Computed values

formula & space group & method & g(EF) [per eV per atom] \\
\hline
Co₄PtZr & No. 216 & r2SCAN & 1.17 \\